{"formula": "clean (111) surface of copper", "case": "(cyclopentadienyl)tris(dimethylamido)hafnium adsorbed on a full inhibitor layer of isopropanol (bound by iPrOH → C3H7O* + ½ H2; 3.4 per nm²), simulation cell cross-section 1.48 nm²", "xc": "transition-state theory on r²SCAN+rVV10", "remark": "not checked against measurements; with estimated vibrations", "log10 of the rate constant of molecular desorption in s⁻¹ (150 °C)": 12.5}